DFT results

1. non-crystalline As<sub>0.41</sub>S<sub>0.37</sub>Se<sub>0.22</sub>: r2SCAN (remark: a learned potential made the glass) static dielectric constant 9.66
2. amorphous Sn58Al23In19 oxide: r2SCAN (remark: a learned potential made the glass) static dielectric constant 14.6
3. non-crystalline Se<sub>0.48</sub>Te<sub>0.27</sub>Ge<sub>0.25</sub>: r2SCAN (remark: a learned potential made the glass) static dielectric constant 12.2
4. non-crystalline S<sub>0.82</sub>Ge<sub>0.18</sub>: r2SCAN (remark: a learned potential made the glass) static dielectric constant 5.46